First-principles data

* tetragonal lead titanate in P4mm, H interstitial defect, in the growth environment that most promotes this defect: r2SCAN with HSE06 band edges formation energy with Fermi level in mid gap 0.99 eV